crystal, symmetry, case, functional, remark, result
InGa5Te6, -, "sheet, -1.2% biaxial strain in its plane", CHGNet 0.3.0+D3(BJ) (machine-learned potential), -, "energy relative to the unstrained cell 0.739 meV/atom; mean in-plane stress, positive in tension -0.264 N/m"
stannite Cu2ZnGeTe4, -, +1.5% uniaxial strain along [001], DFT (r2SCAN), -, "energy relative to the unstrained cell 0.934 meV/atom; uniaxial stress, positive in tension 0.719 GPa"
ordered Hf0.8Zr0.2N, R-3m, -0.5% biaxial strain in the (0001) plane, PET-MAD-S 1.6 (machine-learned potential), -, "energy relative to the unstrained cell 0.655 meV/atom; mean in-plane stress, positive in tension -1.789 GPa"
ordered Ca0.5Ba0.5Hf0.5Zr0.5O3, Pm, +3% uniaxial strain along [100], DFT (PBEsol), -, "energy relative to the unstrained cell 6.215 meV/atom; uniaxial stress, positive in tension 4.833 GPa"
Mg5ZnO6, P2/m, -1.2% uniaxial strain along [001], SevenNet-l3i5 (machine-learned potential), -, "energy relative to the unstrained cell 1.111 meV/atom; uniaxial stress, positive in tension -3.069 GPa"
RbLaTa2O7, P4/mmm, +2% biaxial strain in the (110) plane, DFT (PBEsol), -, "energy relative to the unstrained cell 5.093 meV/atom; mean in-plane stress, positive in tension 2.822 GPa"
orthorhombic tridymite (SiO2), C222_1, -0.75% uniaxial strain along [100], PET-MAD-S 1.6 (machine-learned potential), -, "energy relative to the unstrained cell 0.262 meV/atom; uniaxial stress, positive in tension -0.744 GPa"
Pb6SnS7, R-3, -3% uniaxial strain along [11-20], DFT (PBE), -, "energy relative to the unstrained cell 4.825 meV/atom; uniaxial stress, positive in tension -1.858 GPa"
InGa3Se4, P3m1, -1.5% biaxial strain in the (0001) plane, SevenNet-l3i5+D3(BJ) (machine-learned potential), -, "energy relative to the unstrained cell 3.770 meV/atom; mean in-plane stress, positive in tension -1.601 GPa"
Sn5Sb, Cm, +3.38% shear strain between [010] and [100], PET-OMAD-S (machine-learned potential), -, energy relative to the unstrained cell 1.402 meV/atom; shear stress 0.506 GPa
ZnSnPAs, Pmm2, -1% uniaxial strain along [010], DFT (PBE), -, "energy relative to the unstrained cell 0.756 meV/atom; uniaxial stress, positive in tension -0.967 GPa"
ordered Ta0.5Nb0.5MoNi6, Pmm2, -2.25% biaxial strain in the (001) plane, MACE-MPA-0 (machine-learned potential), -, "energy relative to the unstrained cell 15.10 meV/atom; mean in-plane stress, positive in tension -9.050 GPa"
ordered Cd0.5Hg0.5S0.5Te0.5, P3m1, -2% biaxial strain in the (0001) plane, PET-OMat-S (machine-learned potential), -, "energy relative to the unstrained cell 5.687 meV/atom; mean in-plane stress, positive in tension -1.473 GPa"
Sr3SnTi2O9, Cmmm, "+2.4% biaxial strain in the (001) plane, other dimensions held", rigid-ion Morse (force field), -, "energy relative to the unstrained cell 15.74 meV/atom; mean in-plane stress, positive in tension 7.848 GPa"
Li2Sr6SbAsO12, R-3, +0.8% biaxial strain in the (11-20) plane, DFT (r2SCAN), -, "energy relative to the unstrained cell 1.075 meV/atom; mean in-plane stress, positive in tension 1.552 GPa"
ordered HgSe0.25Te0.75, R3m, -4.5% biaxial strain in the (0001) plane, r2SCAN+D4, -, "energy relative to the unstrained cell 32.93 meV/atom; mean in-plane stress, positive in tension -3.501 GPa"
cubic SrF2, Fm-3m, "+1.6% biaxial strain in the (110) plane, other dimensions held", PBE+D3(BJ), -, "energy relative to the unstrained cell 4.739 meV/atom; mean in-plane stress, positive in tension 2.731 GPa"
BaCaTi2O6, P4/mmm, +3.6% shear strain between [110] and [001], CHGNet 0.3.0 (machine-learned potential), -, energy relative to the unstrained cell 3.241 meV/atom; shear stress 2.463 GPa
GaBP2, R3m, -1.6% biaxial strain in the (0001) plane, PET-OMat-S (machine-learned potential), -, "energy relative to the unstrained cell 5.692 meV/atom; mean in-plane stress, positive in tension -3.591 GPa"
HfTi2N3, P-3m1, -0.8% biaxial strain in the (11-20) plane, MACE-MPA-0 (machine-learned potential), -, "energy relative to the unstrained cell 2.070 meV/atom; mean in-plane stress, positive in tension -4.073 GPa"
ordered KTa0.5Nb0.5O3, Pm, "-4.5% biaxial strain in the (001) plane, other dimensions held", DFT (PBEsol), -, "energy relative to the unstrained cell 85.76 meV/atom; mean in-plane stress, positive in tension -26.38 GPa"
SnSi3CGe3, Cm, -1.2% uniaxial strain along [001], PET-MAD-S 1.6 (machine-learned potential), -, "energy relative to the unstrained cell 1.215 meV/atom; uniaxial stress, positive in tension -1.698 GPa"
BaFCl, P4/nmm, +2.25% biaxial strain in the (001) plane, MACE-MPA-0+D3(BJ) (machine-learned potential), -, "energy relative to the unstrained cell 4.077 meV/atom; mean in-plane stress, positive in tension 1.172 GPa"
ordered Cd0.5Zn0.5Ga2O4, F-43m, -3.6% biaxial strain in the (110) plane, DFT (PBEsol), -, "energy relative to the unstrained cell 26.77 meV/atom; mean in-plane stress, positive in tension -10.61 GPa"
HfWO4, P21, +1.5% biaxial strain in the (001) plane, PET-MAD-S 1.6 (machine-learned potential), -, "energy relative to the unstrained cell 5.899 meV/atom; mean in-plane stress, positive in tension 5.793 GPa"
h-BN, P63/mmc, "+3% uniaxial strain along [11-20], other dimensions held", DFT-LDA, -, "energy relative to the unstrained cell 21.57 meV/atom; uniaxial stress, positive in tension 26.31 GPa"
BiTe, R-3m, +0.75% biaxial strain in the (0001) plane, GFN1-xTB (tight binding), doubtful: it relaxed to a cell whose proportions differ from the given one's by over 8%, "energy relative to the unstrained cell 0.964 meV/atom; mean in-plane stress, positive in tension 0.403 GPa"
ordered Ge0.5Si2Sn0.5C2, P3m1, "+2% biaxial strain in the (10-10) plane, other dimensions held", MACE-MPA-0 (machine-learned potential), -, "energy relative to the unstrained cell 8.941 meV/atom; mean in-plane stress, positive in tension 5.002 GPa"
GeSc2Se2Te2, Imm2, -1% uniaxial strain along [001], DFT (PBE), -, "energy relative to the unstrained cell 0.825 meV/atom; uniaxial stress, positive in tension -0.975 GPa"
TiSn3S8, R-3m, +2% uniaxial strain along [1-100], DFT (PBEsol), -, "energy relative to the unstrained cell 1.542 meV/atom; uniaxial stress, positive in tension 1.211 GPa"
Sn3Si7, R3m, +0.75% biaxial strain in the (0001) plane, MACE-MPA-0 (machine-learned potential), -, "energy relative to the unstrained cell 1.179 meV/atom; mean in-plane stress, positive in tension 1.010 GPa"
Ni6AuCu2Sn3, P-3m1, +2% biaxial strain in the (0001) plane, MACE-MPA-0 (machine-learned potential), -, "energy relative to the unstrained cell 9.199 meV/atom; mean in-plane stress, positive in tension 5.176 GPa"